When the band of the O-H stretch of weakly hydrogen-bonded OH bonded to Hf (one mode per cell) at the reacting site after the step O-H* + RuCp2 → O-Ru(C5H5)* + CpH on hydroxylated (1̄11) face of monoclinic-phase HfO₂ with singly coordinated OH at 2.3 nm⁻² and bridging OH at 2.3 nm⁻² (cell area 1.3 nm²) is calculated with rev-vdW-DF2 (remark: not checked against measurements; the product may have lower forms), the infrared intensity (per cell, field normal to the surface) is 10 km/mol.
When Si solute in niobium trialuminide [I4/mmm] (chemical potentials bounded by the elemental phases or spontaneous vacancy formation, competing compounds not considered) is calculated with RPBE on r²SCAN geometries (remark: the same calculation in r2SCAN missed its lab check), the equilibrium activation energy of diffusion by Al vacancies, from its most stable site (Nb-rich) is 2.27 eV and the equilibrium activation energy of diffusion by Al vacancies, from its most stable site (Al-rich) is 2.83 eV.
When an O atom (bonded to 2 In and 1 Ga; to 3 In and 1 Ga without the defect; 2.84 Å from the defect) at an O vacancy with one H 3.7 Å away (charge -1; as H on metal; the missing O was bonded to 2 In and 1 Ga; the metals nearest to the vacant site are In at 2.0 Å, In at 2.0 Å, In at 3.4 Å, In at 3.4 Å and In at 3.5 Å) in amorphous ternary oxide containing indium and gallium in a mole ratio of 3 to 1 is calculated with LAK on r²SCAN geometries (remark: such values missed their lab check; a learned potential made the glass; metals trap two of the electrons, and in HSE06 such forms are almost never as stable as charge +1), the quadrupole coupling C_Q of ¹⁷O is 4.31 MHz.
We ran optB86b-vdW on r²SCAN geometries on Ta_Si in niobium disilicide [P6₂22] (chemical potentials bounded by the elemental phases or spontaneous vacancy formation, competing compounds not considered) (remark: not checked against measurements) and found that its solution energy (Nb-rich, Ta from bulk Ta) is 1.16 eV and its solution energy (Si-rich, Ta from bulk Ta) is 1.96 eV.
We ran TASK on V_In with 3 added H near the a-HfO₂/a-In₂O₃ interface (at a depth of 3.0 Å in amorphous In₂O₃ from interface 1) (remark: one site in one model; a metastable level in HSE06; the glass itself may hold the carrier; the same calculation in HSE06 missed its lab check) and found that its transition level above valence band of amorphous In2O3 (+3/+2) is 0.01 eV and its transition level above valence band of amorphous In2O3 (+2/+1) is 0.94 eV.
When F_O–Hf_Zr in m-zirconium(IV) oxide (charge 0, spin 1/2, on the O site with 3 Zr at a mean 2.09 Å, about C1 symmetry, nucleus: Zr with 7 O at 2.07 to 2.26 Å, 3.39 Å from the atom with the most spin) is calculated with HSE06 (remark: hardly checked against measurements for such a metal; the orbital term is left out, and may be large; the isotropic part lacks core polarization), the axial ⁹¹Zr hyperfine coupling b (A∥ = a + 2b) is 1.01 MHz.
We ran r²SCAN on r²SCAN+rVV10 geometries on the reaction Si-O + HCl → Si-Cl + H-O of one molecule with one Si-O bond in non-crystalline SiOCN with 11 atom % H (represented by Si₄₀O₄₀N₁₈C₁₀H₁₄) (a single typical 1.6 Å bond between the attacked Si (bound to 4 O) and the leaving O (bound to 2 Si, bond angle 142°)) (remark: barely checked against measurements; the glass is a bond-switching model; probably about 0.2 eV too low, to judge by coupled cluster on molecules; the attacked bond doesn't fully break) and found that its transition-state energy (relative to the free gas and the empty glass) is 1.87 eV and its activation barrier (from the molecule's lowest state beside the bond) is 1.82 eV.
When Crᵢ in wurtzite beryllium monoxide [P6₃mc] (in the lowest-energy configuration along its migration path) is calculated with PBEsol (remark: a rival form or path lies close; the supercell may bias an open shell's anisotropy; not checked against measurements), the lowest principal value of the elastic dipole (positive if it expands the crystal) (charge +3, Fermi level at the valence band top) is 17.2 eV, the middle principal value of the elastic dipole (positive if it expands the crystal) (charge +3, Fermi level at the valence band top) is 17.2 eV and the highest principal value of the elastic dipole (positive if it expands the crystal) (charge +3, Fermi level at the valence band top) is 42.2 eV.
When an O atom (in C4H13N2O3Si; bonded to H and O; accepting an H bond from O, donating an H bond to O) of the adsorbed product of the step O-SiH(NMe2)2* + O3 → O-Si(NMe2)2(OOOH)* (earlier: SiH(NMe2)3 binds at O-H and loses NMe2 as HNMe2) on OH-terminated α-cristobalite SiO₂(101) bearing 4.9 single Si–OH groups per square nanometer (coverage 0.61 × 10¹⁴ cm⁻²) is calculated with r²SCAN ΔSCF on r²SCAN+rVV10 geometries (remark: its lab check passed, but had no case like this; the product may have lower forms), the initial-state part of the O 1s shift (relative to the substrate's own line) is 2.02 eV.
When the reaction GaCl(g) + NH2* → NH(GaHCl)* (insertion in a surface bond) at a surface In atom on H-terminated InN(0001) apart from the reaction site (0.75 ML H coverage, H on an adjacent In, 1.30 nm² surface cell) is calculated with transition-state theory on r²SCAN+rVV10 (remark: not checked against measurements; other bonds change too; the surface rearranged as it relaxed), the log10 of the rate of crossing the barrier in s⁻¹ (from the gas at 1 Torr, per free site, 400 °C) is -3.8, the log10 of the rate of crossing the barrier in s⁻¹ (from the gas at 1 Torr, per free site, 550 °C) is -2.7 and the log10 of the rate of crossing the barrier in s⁻¹ (from the gas at 1 Torr, per free site, 700 °C) is -1.8.
When interstitial O near the interface of amorphous HfO2 on amorphous Al2O3 (4.4 Å into the amorphous HfO2 from interface 2, bonded to 1 Hf + 2 O at charge +2, bonded to 3 Hf at charge -2) is calculated with HSE06 (remark: one site in one model; one charge is only metastable; the glass itself may hold the carrier; this method missed its lab check; includes rebonding), the vertical level above valence band of amorphous HfO2 (charge +2 to +1) is 4.85 eV, the relaxation energy after the vertical transition (charge +2 to +1) is 4.92 eV and the mass-weighted displacement ΔQ between the charge states (+2/+1) is 10.9 amu^½ Å.
When gaseous Ta(NMe2)5 (name: pentakis(dimethylamido)tantalum (PDMAT)) is calculated with binary-encounter-Bethe (BEB) theory on G0W0 levels//ωB97X-D3(BJ) (remark: not checked against measurements), the peak total electron-impact ionization cross section is 51.2 Å² and the electron energy at the peak of the ionization cross section is 72 eV.
When an ordered monolayer of the phosphonic acid C12H27O3P (R-PO(OH)2 → RPO3H* + ½ H2, R = dodecyl) on bare Ru(0001) substrate (3.17 molecules/nm², 1 per cell) is calculated with rev-vdW-DF2 (remark: not checked against measurements), the reaction energy per molecule (from the uncoated surface and the gas, negative if favourable) is -2.89 eV, the reaction energy per area (from the uncoated surface and the gas, negative if favourable) is -9.2 eV/nm² and the work function of the uncoated surface is 5.34 eV.
We ran r2SCAN on Cd migration by the interstitial mechanism in WN [Pm-3m] (remark: not checked against measurements) and found that its migration barrier (in all three dimensions) is 4.78 eV, its solution energy at the highest saddle (against bulk Cd) is 9.52 eV, its energy of the true interstitial above the lowest form, where it takes a host atom's site is 0.29 eV and its migration barrier as a true interstitial, never resting on a host atom's site is 4.49 eV.
When C_O–V_O in monoclinic gallium sesquioxide (on O bonded to 4 Ga at 2.01 Å on average and O bonded to 3 Ga at 1.87 Å on average, magnetization 1 μB per cell at charge +3 and 0 μB per cell at charge +2) is calculated with HISS (remark: one charge is never the lowest (negative U); the pair isn't bound at some charges; such barriers missed their lab check, and real ones can be far lower), the classical capture barrier from the configuration-coordinate curves (electron capture at charge +3) is 0.92 eV and the Marcus capture barrier (electron capture at charge +3) is 0.93 eV.
When a free-standing 1.13 nm thick (101) film of Al3Ti [I4/mmm] (D022 structure, 13 atomic layers, both faces Al-terminated and cut 0.87 Å above the next Al layer, 300 K, current along [010]) is calculated with PBEsol on rescaled r²SCAN geometries (remark: not checked against measurements), the ballistic conductance per width (Fermi level shifted by -0.2 eV) is 7.22 G₀/nm, the ballistic conductance per width (Fermi level shifted by -0.1 eV) is 7.10 G₀/nm, the ballistic conductance per width (Fermi level shifted by +0.1 eV) is 5.11 G₀/nm and the ballistic conductance per width (Fermi level shifted by +0.2 eV) is 4.74 G₀/nm.